Calculated properties

Ca(H2SO4)2(HSO4)2 (P-1) was studied in r²SCAN+rVV10, where its bulk modulus K equals 19 GPa. Sc5MgZr4 (#123) was studied in DFT (r2SCAN), where its bulk modulus K equals 64 GPa. Within DFT (r2SCAN), Y2ScAs2 (#127) is found to have a bulk modulus K of 83 GPa. rock salt CeAs was studied in r²SCAN+rVV10, where its bulk modulus K equals 64 GPa. C12H28Cd3N30O2 (C2) was studied in r²SCAN+rVV10, where its bulk modulus K equals 33 GPa. Ba3B2N4 (#19) was studied in DFT (r2SCAN), where its bulk modulus K equals 59 GPa. Within DFT (r2SCAN), YZrN2 (#123) is found to have a bulk modulus K of 214 GPa. NdAg2Si2 (#139) was studied in DFT (r2SCAN), where its bulk modulus K equals 102 GPa. Within r²SCAN+U, CuCr2O6 (P-1) is found to have a bulk modulus K of 55 GPa. Within DFT (r2SCAN), TiNb3Mn8 (#8) is found to have a bulk modulus K of 96 GPa. Within DFT (r2SCAN), LaYSn (#139) is found to have a bulk modulus K of 54 GPa. HoPd2Ge2 (#139) was studied in DFT (r2SCAN), where its bulk modulus K equals 126 GPa.